crystal & space group & case & method & remark & result \\
\hline
ZrTiSe$_4$ & P2/m, no. 10 & - & r2SCAN+D3(BJ) & - & mean density of states in a window of roughly ±0.2 eV centred on E$_F$ 0.129 states/eV per atom \\
CoAl & R-3m & (11-20) surface, 6.8 Å film & LDA & - & mean density of states in a window of roughly ±0.2 eV centred on E$_F$ 1.106 states/eV per atom; spin polarization near the Fermi level -42.79 %; max. atomic spin moment m$_s$ 0.934 μ_B \\
MnP-type WP & Pnma & - & GGA-PBE & - & mean density of states in a window of roughly ±0.2 eV centred on E$_F$ 0.411 states/eV per atom \\
(1 0 0) Ag$_3$Cd surface & Pnnm, no. 58 & 5.0 Å thick film & GGA-PBEsol & - & mean density of states in a window of roughly ±0.2 eV centred on E$_F$ 0.384 states/eV per atom \\
niobium tungsten telluride NbWTe4 & Cm & - & vdW-DF-C09 & - & mean density of states in a window of roughly ±0.2 eV centred on E$_F$ 0.555 states/eV per atom \\
(1 0 1) CoNiSi$_4$ surface & P4/mmm, no. 123 & 9.3 Å thick film & PW91 & - & mean density of states in a window of roughly ±0.2 eV centred on E$_F$ 0.232 states/eV per atom \\
merenskyite (palladium ditelluride) & - & (10-10) face, 14.2 Å thick film & WC & - & mean density of states in a window of roughly ±0.2 eV centred on E$_F$ 0.401 states/eV per atom \\
Pd$_3$Li & Pm-3m, no. 221 & - & GGA-PBE & - & mean density of states in a window of roughly ±0.2 eV centred on E$_F$ 0.986 states/eV per atom; avg. Fermi velocity v$_F$ 3.084 10⁵ m/s \\
indium bismuthide (InBi) & P4/nmm, no. 129 & (1 0 0) face, 12.4 Å thick film & AM05 & - & mean density of states in a window of roughly ±0.2 eV centred on E$_F$ 0.565 states/eV per atom \\
AuCd & P-6m2 & (11-20) surface, 6.1 Å film & GGA-PBEsol & doubtful & mean density of states in a window of roughly ±0.2 eV centred on E$_F$ 0.318 states/eV per atom \\
HfPtS$_2$Te$_2$ & Pm, no. 6 & nanosheet, 1 monolayer & LDA & - & mean density of states in a window of roughly ±0.2 eV centred on E$_F$ 0.324 states/eV per atom \\
iron (Fe) & - & (001) surface slab, ca. 14 Å thick & GGA-PBEsol & doubtful & mean density of states in a window of roughly ±0.2 eV centred on E$_F$ 1.196 states/eV per atom; spin polarization near the Fermi level -16.07 %; max. atomic spin moment m$_s$ 2.569 μ_B \\
(10-10) NiFe surface & R-3m, no. 166 & 5.7 Å thick film & r²SCAN & - & mean density of states in a window of roughly ±0.2 eV centred on E$_F$ 0.886 states/eV per atom; spin polarization near the Fermi level -69.36 %; max. atomic spin moment m$_s$ 3.068 μ_B \\
LaY & R3m & (11-20) surface, 7.4 Å film & GGA-PBEsol & - & mean density of states in a window of roughly ±0.2 eV centred on E$_F$ 1.602 states/eV per atom \\
MoRuNi & C2/m, no. 12 & - & r²SCAN & - & mean density of states in a window of roughly ±0.2 eV centred on E$_F$ 1.002 states/eV per atom \\
TiVO$_4$ & Cmmm, no. 65 & - & RPBE & - & mean density of states in a window of roughly ±0.2 eV centred on E$_F$ 0.466 states/eV per atom; spin polarization near the Fermi level 99.90 %; max. atomic spin moment m$_s$ 0.927 μ_B \\
(11-20) AgCuAl$_3$ surface & P3m1, no. 156 & 6.3 Å thick film & GGA-PBEsol & - & mean density of states in a window of roughly ±0.2 eV centred on E$_F$ 0.277 states/eV per atom \\
TiWRh2 & P4/mmm & (110) surface, 9.8 Å film & r²SCAN & - & mean density of states in a window of roughly ±0.2 eV centred on E$_F$ 0.979 states/eV per atom \\
(1 1 0) VNbO$_4$ surface & I4$_1$md, no. 109 & 7.0 Å thick film & GGA-PBEsol & - & mean density of states in a window of roughly ±0.2 eV centred on E$_F$ 0.504 states/eV per atom; spin polarization near the Fermi level 85.56 %; max. atomic spin moment m$_s$ 1.008 μ_B \\
IrGa3 & P42/mnm & (100) surface, 9.7 Å film & r²SCAN & - & mean density of states in a window of roughly ±0.2 eV centred on E$_F$ 0.374 states/eV per atom \\
(11-20) rhombohedral bismuth surface & R-3m, no. 166 & 13.8 Å thick film & GGA-PBE & - & mean density of states in a window of roughly ±0.2 eV centred on E$_F$ 0.284 states/eV per atom \\
PdMg3 & Pm-3m & (111) surface, 12.0 Å film & GGA-PBE & doubtful & mean density of states in a window of roughly ±0.2 eV centred on E$_F$ 0.470 states/eV per atom \\
1T-titanium diselenide & P-3m1, no. 164 & nanosheet, 1 monolayer & rSCAN & - & mean density of states in a window of roughly ±0.2 eV centred on E$_F$ 0.252 states/eV per atom \\
Ag & - & (111) film, about 12 Å thick, with Cu for the outermost Ag & PW91 & - & mean density of states in a window of roughly ±0.2 eV centred on E$_F$ 0.307 states/eV per atom \\